Calculated properties

Formula  Space group  Method  Result
BiCdBr (bismuth cadmium bromide)  Cm  r²SCAN shifted to the HSE06 gap + SOC  long-wavelength index of refraction 3.29; high-frequency dielectric constant ε∞ 10.8; refractive index at 589 nm 3.13; zero-frequency electronic birefringence Δn(0) 0.665; optical birefringence at 589 nm 0.517; direct optical absorption onset E_onset at 1 μm⁻¹ 0.74 eV
C20H34N4O18U2  P-1  r²SCAN+rVV10 shifted to the HSE06 gap  long-wavelength index of refraction 1.65; high-frequency dielectric constant ε∞ 2.73; refractive index at 589 nm 1.68; zero-frequency electronic birefringence Δn(0) 0.037; optical birefringence at 589 nm 0.035; Abbe value 38
ordered HgI₁.₅Cl₀.₅  Pmm2  r²SCAN+rVV10 shifted to the HSE06 gap  long-wavelength index of refraction 2.29; high-frequency dielectric constant ε∞ 5.26; refractive index at 589 nm 2.57; zero-frequency electronic birefringence Δn(0) 0.135; optical birefringence at 589 nm 0.269; direct optical absorption onset E_onset at 1 μm⁻¹ 2.00 eV
AgBiO(SeO₄)  C2/c  r²SCAN shifted to the HSE06 gap + SOC  long-wavelength index of refraction 2.20; high-frequency dielectric constant ε∞ 4.83; refractive index at 589 nm 2.34; zero-frequency electronic birefringence Δn(0) 0.415; optical birefringence at 589 nm 0.563; direct optical absorption onset E_onset at 1 μm⁻¹ 1.67 eV
TlCr3O8  P-3  r²SCAN+U shifted to the HSE06 gap  long-wavelength index of refraction 2.23; high-frequency dielectric constant ε∞ 4.96; refractive index at 589 nm 2.36; zero-frequency electronic birefringence Δn(0) 0.025; optical birefringence at 589 nm 0.060; Abbe value 11
Sr2Ca3As4  P21/c  r²SCAN+rVV10 shifted to the HSE06 gap  long-wavelength index of refraction 2.93; high-frequency dielectric constant ε∞ 8.57; refractive index at 589 nm 3.19; zero-frequency electronic birefringence Δn(0) 0.114; optical birefringence at 589 nm 0.175; direct optical absorption onset E_onset at 1 μm⁻¹ 1.27 eV
Rb₃PdF₅ (rubidium palladium fluoride)  P4/mbm  r²SCAN shifted to the HSE06 gap  long-wavelength index of refraction 1.52; high-frequency dielectric constant ε∞ 2.30; refractive index at 589 nm 1.53; zero-frequency electronic birefringence Δn(0) 0.017; optical birefringence at 589 nm 0.019; Abbe value 61
InCrS3  P21/m  r²SCAN+rVV10 shifted to the HSE06 gap  long-wavelength index of refraction 2.86; high-frequency dielectric constant ε∞ 8.18; refractive index at 589 nm 3.30; zero-frequency electronic birefringence Δn(0) 0.207; optical birefringence at 589 nm 0.331; direct optical absorption onset E_onset at 1 μm⁻¹ 2.22 eV
ZrHSeCl  R3m  r²SCAN+rVV10 shifted to the HSE06 gap  long-wavelength index of refraction 2.66; high-frequency dielectric constant ε∞ 7.10; refractive index at 589 nm 2.91; zero-frequency electronic birefringence Δn(0) 0.307; optical birefringence at 589 nm 0.460; Abbe value 6.6
K₃Na₂TlBr₆ (potassium sodium thallium bromide)  C2/m  r²SCAN+rVV10 shifted to the HSE06 gap  long-wavelength index of refraction 1.75; high-frequency dielectric constant ε∞ 3.05; refractive index at 589 nm 1.79; zero-frequency electronic birefringence Δn(0) 0.018; optical birefringence at 589 nm 0.020; Abbe value 27
Rb2NaScAt6  Fm-3m  r²SCAN+rVV10 shifted to the HSE06 gap  long-wavelength index of refraction 2.06; high-frequency dielectric constant ε∞ 4.23; refractive index at 589 nm 2.19; Abbe value 9.1; direct optical absorption onset E_onset at 1 μm⁻¹ 3.04 eV; calculated optical absorption onset relative to Eg 0.13 eV
Tl₂Ti₂O₅ (thallium titanium oxide)  C2/m  r²SCAN shifted to the HSE06 gap  long-wavelength index of refraction 2.27; high-frequency dielectric constant ε∞ 5.14; refractive index at 589 nm 2.37; zero-frequency electronic birefringence Δn(0) 0.205; optical birefringence at 589 nm 0.225; Abbe value 16
Fe₂HBr₆  P1̄  r²SCAN+U+rVV10 shifted to the HSE06 gap  long-wavelength index of refraction 1.98; high-frequency dielectric constant ε∞ 3.92; refractive index at 589 nm 2.22; zero-frequency electronic birefringence Δn(0) 0.185; optical birefringence at 589 nm 0.269; direct optical absorption onset E_onset at 1 μm⁻¹ 2.19 eV
Hg(AsF₆)F  P2₁/c  r²SCAN+rVV10 shifted to the HSE06 gap  long-wavelength index of refraction 1.53; high-frequency dielectric constant ε∞ 2.33; refractive index at 589 nm 1.54; zero-frequency electronic birefringence Δn(0) 0.067; optical birefringence at 589 nm 0.073; Abbe value 55
C16H6O10Ti2  I4122  r²SCAN+rVV10 shifted to the HSE06 gap  long-wavelength index of refraction 1.57; high-frequency dielectric constant ε∞ 2.48; refractive index at 589 nm 1.63; zero-frequency electronic birefringence Δn(0) 0.212; optical birefringence at 589 nm 0.246; Abbe value 13
KLiHgS2  I-4m2  r²SCAN shifted to the HSE06 gap  long-wavelength index of refraction 2.27; high-frequency dielectric constant ε∞ 5.18; refractive index at 589 nm 2.57; zero-frequency electronic birefringence Δn(0) 0.010; optical birefringence at 589 nm 0.039; direct optical absorption onset E_onset at 1 μm⁻¹ 2.03 eV
CaAg2CuF6  P21/c  r²SCAN shifted to the HSE06 gap  long-wavelength index of refraction 1.58; high-frequency dielectric constant ε∞ 2.49; refractive index at 589 nm 1.59; zero-frequency electronic birefringence Δn(0) 0.028; optical birefringence at 589 nm 0.031; Abbe value 59
CsErP2O7  P21/c  r²SCAN shifted to the HSE06 gap  long-wavelength index of refraction 1.59; high-frequency dielectric constant ε∞ 2.52; refractive index at 589 nm 1.60; zero-frequency electronic birefringence Δn(0) 0.017; optical birefringence at 589 nm 0.018; Abbe value 73
Cs₂OsO₅ (cesium osmium oxide)  Fmm2  r²SCAN+rVV10 shifted to the HSE06 gap  long-wavelength index of refraction 1.91; high-frequency dielectric constant ε∞ 3.64; refractive index at 589 nm 2.00; zero-frequency electronic birefringence Δn(0) 0.243; optical birefringence at 589 nm 0.314; Abbe value 11
K₂Zr(NH₂)₆  R3̄c  r²SCAN shifted to the HSE06 gap  long-wavelength index of refraction 1.76; high-frequency dielectric constant ε∞ 3.09; refractive index at 589 nm 1.80; zero-frequency electronic birefringence Δn(0) 0.030; optical birefringence at 589 nm 0.039; Abbe value 29
BaTm₂CoO₅ (barium thulium cobalt oxide)  Pnma  r²SCAN+U shifted to the HSE06 gap  long-wavelength index of refraction 2.01; high-frequency dielectric constant ε∞ 4.04; refractive index at 589 nm 2.05; zero-frequency electronic birefringence Δn(0) 0.033; optical birefringence at 589 nm 0.038; Abbe value 37
BaZnCoF6  C2/c  r²SCAN+U shifted to the HSE06 gap  long-wavelength index of refraction 1.48; high-frequency dielectric constant ε∞ 2.20; refractive index at 589 nm 1.49; zero-frequency electronic birefringence Δn(0) 0.003; optical birefringence at 589 nm 0.003; Abbe value 80
K₂NiCl₅ (potassium nickel chloride)  I4mm  r²SCAN+U+rVV10 shifted to the HSE06 gap  long-wavelength index of refraction 2.24; high-frequency dielectric constant ε∞ 5.01; refractive index at 589 nm 1.39; zero-frequency electronic birefringence Δn(0) 0.553; optical birefringence at 589 nm 0.104; direct optical absorption onset E_onset at 1 μm⁻¹ 1.43 eV
RbGeClF₂  P2₁/m  r²SCAN+rVV10 shifted to the HSE06 gap  long-wavelength index of refraction 1.71; high-frequency dielectric constant ε∞ 2.91; refractive index at 589 nm 1.75; zero-frequency electronic birefringence Δn(0) 0.275; optical birefringence at 589 nm 0.327; Abbe value 22